DFT results

At the r²SCAN level, Mo5V5Si6 [Amm2] shows a resistivity–mean free path product along the worst axis of 33.9 ×10⁻¹⁶ Ω m².

According to r²SCAN, Hf3Sn [I4/mmm] has a resistivity–mean free path product along the worst axis of 18.3 ×10⁻¹⁶ Ω m².

At the r²SCAN level, Ba2Mg2Pd [C2/c] shows a resistivity–mean free path product along the worst axis of 37.1 ×10⁻¹⁶ Ω m².

At the r²SCAN level, AlGa2Cu [P21/m] shows a resistivity–mean free path product along the worst axis of 16.5 ×10⁻¹⁶ Ω m².

At the r²SCAN level, Cu5PtPd4 [P4/mmm] shows a resistivity–mean free path product along the worst axis of 11.2 ×10⁻¹⁶ Ω m².

According to r²SCAN, Ga4Au2PtCa [R-3m] has a resistivity–mean free path product along the worst axis of 76.3 ×10⁻¹⁶ Ω m².

According to r²SCAN, Sn2Ni4Mg3 [P-3m1] has a resistivity–mean free path product along the worst axis of 21.0 ×10⁻¹⁶ Ω m².

According to r²SCAN, RbAmN3H6 [C2/c] has a resistivity–mean free path product along the worst axis of 232 ×10⁻¹⁶ Ω m².

According to r²SCAN, Cu3Au4 [C2/m] has a resistivity–mean free path product along the worst axis of 9.77 ×10⁻¹⁶ Ω m².

At the r²SCAN level, Ag4ZrY [P4/mmm] shows a resistivity–mean free path product along the worst axis of 68.9 ×10⁻¹⁶ Ω m².

According to r²SCAN, Zn2PdMg4 [R-3m] has a resistivity–mean free path product along the worst axis of 15.5 ×10⁻¹⁶ Ω m².

At the r²SCAN level, RhNi6Co2 [C2/m] shows a resistivity–mean free path product along the worst axis of 9.13 ×10⁻¹⁶ Ω m² and a charge-current spin polarization P_j of 50 %.

At the r²SCAN level, Sn2Ag2Sr [I4/mmm] shows a resistivity–mean free path product along the worst axis of 19.9 ×10⁻¹⁶ Ω m².

At the r²SCAN level, AuCu2Pt3 [P-3m1] shows a resistivity–mean free path product along the worst axis of 15.0 ×10⁻¹⁶ Ω m².

According to r²SCAN, GaIr5 [Cmmm] has a resistivity–mean free path product along the worst axis of 17.6 ×10⁻¹⁶ Ω m².

According to r²SCAN, ScCoNiP2 [I-4m2] has a resistivity–mean free path product along the worst axis of 38.7 ×10⁻¹⁶ Ω m².

At the r²SCAN level, RhScAs [Pnma] shows a resistivity–mean free path product along the worst axis of 37.3 ×10⁻¹⁶ Ω m².

At the r²SCAN level, MoNbTi [Fmm2] shows a resistivity–mean free path product along the worst axis of 8.83 ×10⁻¹⁶ Ω m².

At the r2SCAN+rVV10 level, ThY2Rb3S6 [C2/m] shows a resistivity–mean free path product along the worst axis of 54.0 ×10⁻¹⁶ Ω m².

According to r²SCAN, Zn3Ni12Cr [P4/mmm] has a resistivity–mean free path product along the worst axis of 22.2 ×10⁻¹⁶ Ω m² and a charge-current spin polarization P_j of 22 %.

At the r²SCAN level, In3Zn5La2 [Ibam] shows a resistivity–mean free path product along the worst axis of 24.1 ×10⁻¹⁶ Ω m².

At the r²SCAN level, AlCo2Tb2 [Immm] shows a resistivity–mean free path product along the worst axis of 24.8 ×10⁻¹⁶ Ω m².

At the r²SCAN level, AuCuV4C2 [P-6m2] shows a resistivity–mean free path product along the worst axis of 11.8 ×10⁻¹⁶ Ω m².

According to r2SCAN+rVV10, Sr4Ba2Sb3F2 [I4/mmm] has a resistivity–mean free path product along the worst axis of 236 ×10⁻¹⁶ Ω m².